We ran CCSD(T)//ωB97X-D3(BJ) on gaseous Sb(vinyl)Cl2 (name: dichloro(vinyl)antimony) (remark: not checked against measurements) and found that its vertical ionization energy is 9.75 eV, its adiabatic ionization energy is 9.32 eV, its vertical electron affinity is 0.13 eV, its adiabatic electron affinity is 1.70 eV and its anion vertical detachment energy is 3.26 eV. When gaseous SiF3(NEtMe) (name: (ethylmethylamino)trifluorosilane) is calculated with PBE0-D3(BJ)//ωB97X-D3(BJ) (remark: not checked against measurements), the vertical ionization energy is 9.24 eV and the adiabatic ionization energy is 8.65 eV. We ran r²SCAN-D4//ωB97X-D3(BJ) on gaseous InH(NEt2) (name: (diethylamido)hydridoindium) (remark: not checked against measurements) and found that its vertical ionization energy is 7.37 eV, its adiabatic ionization energy is 6.04 eV, its vertical electron affinity is 0.99 eV, its adiabatic electron affinity is 1.58 eV and its anion vertical detachment energy is 1.85 eV. When gaseous CFCl2Br (name: bromodichlorofluoromethane) is calculated with ωB97M-V//ωB97X-D3(BJ), the vertical ionization energy is 11.04 eV. We ran ωB97M-V//ωB97X-D3(BJ) on gaseous Ge(O)H2 (name: dihydridooxogermanium) and found that its vertical ionization energy is 10.02 eV. We ran ωB97M-V//ωB97X-D3(BJ) on gaseous AsO2(OH) (name: hydroxodioxoarsenic) (remark: not checked against measurements) and found that its vertical ionization energy is 12.09 eV, its adiabatic ionization energy is 11.51 eV, its vertical electron affinity is 0.83 eV, its adiabatic electron affinity is 2.42 eV and its anion vertical detachment energy is 3.55 eV. We ran B2GP-PLYP-D3(BJ)//ωB97X-D3(BJ) on gaseous WO3 (name: tungsten trioxide) (remark: not checked against measurements; spin-contaminated) and found that its vertical ionization energy is 11.77 eV. When gaseous AuMe(C2H4) (name: (ethylene)(methyl)gold) is calculated with PBE0-D3(BJ)//ωB97X-D3(BJ) (remark: not checked against measurements), the vertical ionization energy is 8.70 eV, the adiabatic ionization energy is 8.50 eV, the adiabatic electron affinity is 0.18 eV and the anion vertical detachment energy is 1.35 eV.